First-principles data

* organosilicate glass (SiCOH) with one methyl group to each Si (modelled as Si22C22O33H66), one triplet O2 molecule, at one cell's bottleneck, centred 2.02 Å from the nearest atom of the undisturbed glass, closest contact O to H 2.43 Å: transition-state theory on r²SCAN+rVV10 (remark: not checked against measurements; the glass is a bond-switching model; the search can miss sites where the gas takes an electron or reacts; a lower path may be missing; uncertain by an order of magnitude or more; a real film may be far more permeable) log_10 of the 25 °C dilute-gas permeability through that cell, expressed in mol s⁻¹ m⁻¹ Pa⁻¹ -16.6, log_10 of the 200 °C dilute-gas permeability through that cell, expressed in mol s⁻¹ m⁻¹ Pa⁻¹ -15.9, log_10 of the 400 °C dilute-gas permeability through that cell, expressed in mol s⁻¹ m⁻¹ Pa⁻¹ -15.4
* hexagonal Pd₂Si (space group P6̄2m), O bound to the Si vacancy, lowest-energy Si site: r²SCAN+rVV10 on rescaled r²SCAN geometries (remark: not checked against measurements) log10 of the vacancy concentration per host atom required to trap 50% of the O at 100 °C -10.2, log10 of the vacancy concentration per host atom required to trap 50% of the O at 400 °C -5.8, log10 of the vacancy concentration per host atom required to trap 50% of the O at 800 °C -3.7
* OSG (SiCOH) with a Si-CH₂-Si to Si-O-Si ratio of 1:3 (Si₃₂C₁₆O₄₈H₃₂ cell), reaction Si-O + HBr → Si-Br + H-O of one molecule with one Si-O bond, precursor state, intact molecule beside a representative 1.62 Å bond in a 136° Si–O–Si bridge, target Si bound to 4 O, departing O to 2 Si: r²SCAN+rVV10 (remark: the glass is a bond-switching model) distance between the attacked Si and the leaving O 1.61 Å, r(Si_attacked–Br_molecule) 3.63 Å, r(Br_mol···H_transferred) 1.46 Å, distance between the leaving O and the transferred H 2.57 Å
* 3-atom molybdenum cluster supported on monolayer PtSe₂ in the 1T phase, lowest-energy 3D or upright configuration: r²SCAN+rVV10 (remark: a lower structure may have been missed) minimum Mo–Mo distance within the cluster 2.07 Å, minimum distance to surface Se atoms 2.47 Å, total Bader charge of the cluster 1.07 e, cluster-projected net spin moment, Hirshfeld scheme 0.1 μ_B, adhesion energy from a single-point free-cluster reference at the supported geometry (positive if bound) 3.96 eV
* Ge dangling bond backed by two Si and one Ge near the interface of SiO₂ on relaxed Si₀.₅Ge₀.₅(001), 1.4 Å into the Si0.5Ge0.5 from interface 1, total charge 0, reaction: Ge• + H2 → Ge-H + H: hybrid DFT (HSE06) (remark: one path at one site in one model; the released atom ends up bonded, not free; an end point may not be fully relaxed; this method missed its lab check) forward barrier height 1.36 eV, reverse barrier 0.95 eV, reaction energy, ΔE 0.42 eV
* single Rh atom on free-standing monolayer 1H-MoS₂ with a single Mo vacancy: rev-vdW-DF2 on r²SCAN+rVV10 geometries (remark: the same calculation in r2SCAN+rVV10 missed its lab check) adsorption energy at the most stable site, relative to the isolated atom (positive = bound) 9.26 eV, ΔETS for atom permeation, referenced to the gas-phase atom -5.72 eV, energy at the global minimum site vs. adatom on the pristine sheet -5.97 eV, relative energy of the pass-through transition state (zero: adatom on pristine sheet) -2.43 eV
* bare Mo(110), C atom (in C5H4; bonded to H and 2 C, and to 2 Mo of the surface; one of 2 alike) of the adsorbed product of the step C5H5* → C5H4* + H* (earlier: Cp is adsorbed alone), coverage 0.89 per nm²: r²SCAN+rVV10 (remark: the product may have lower forms) d(C–H) 1.11 Å, d_min(C–C) 1.44 Å, upper end of the C–C bond-length range 1.45 Å, minimum C–Mo bond distance to the substrate 2.28 Å, distance from C to the farthest surface Mo atom bonded to it 2.46 Å, height above the topmost non-hydrogen atom of the adsorbate-free surface 2.0 Å
* vapor-phase elimination of atomic O from FeOCl₂ to give FeCl₂: PBE0-D3(BJ)//ωB97X-D3(BJ) (remark: not checked against measurements) dissociation energy at 0 K 2.12 eV
* O-site N dopant in a-In₂O₃, site: O, original coordination: 4 In (2.09, 2.14, 2.21, 2.27 Å): DFT (r2SCAN) (remark: a learned potential made the glass; not checked against measurements, and a related check on crystals missed; a single hole may be bound too weakly; one site in one model) (0/1+) charge transition level below the CBM -0.01 eV, (1-/0) charge transition level below the CBM 0.36 eV, (0/1+) charge transition level above the VBM 1.06 eV, (1-/0) charge transition level above the VBM 0.69 eV
* a-HfO₂ with 6.7 F/nm², (dimethylamino)trimethylsilane adsorbed, simulation cell cross-section 1.19 nm²: transition-state theory on r²SCAN+rVV10 (remark: not checked against measurements; one patch of a glass that a learned potential made; the slab has a lower form) Arrhenius Ea for molecular desorption at 250 °C 1.42 eV, log10 of the desorption prefactor of the molecularly adsorbed species in s⁻¹ at 250 °C 19.4, decadic logarithm of the molecular desorption rate constant in s⁻¹ at 150 °C 2.5, decadic logarithm of the molecular desorption rate constant in s⁻¹ at 250 °C 5.7, decadic logarithm of the molecular desorption rate constant in s⁻¹ at 350 °C 7.9, decadic logarithm of the molecular desorption rate constant in s⁻¹ at 450 °C 9.5
* monoclinic (P21/c) HfO2 with In on 3.12% of the cation sites and Ta on 3.12% of the cation sites, stress-free, one quasi-random Hf30InTaO64 cell: DFT (r2SCAN) (remark: not checked against measurements) total energy relative to the ferroelectric orthorhombic phase (Pca21) -58.6 meV per formula unit
* monoclinic ZrO₂ (space group P2₁/c), pair made of a Cl substitutional on O and an O vacancy defect, charge -2, spin 1/2, on the O site with 4 Zr at a mean 2.21 Å and the O site with 3 Zr at a mean 2.09 Å, about C1 symmetry, nucleus: Zr with 6 O at 2.08 to 2.28 Å, 3.28 Å from the atom with the most spin: hybrid DFT (HSE06) (remark: hardly checked against measurements for such a metal; much of the isotropic part may be the PAW potential's error; the isotropic part is numerically unsure by about 3 MHz; the orbital term is left out, and may be large; the isotropic part lacks core polarization) isotropic ⁹¹Zr HFCC -2.06 MHz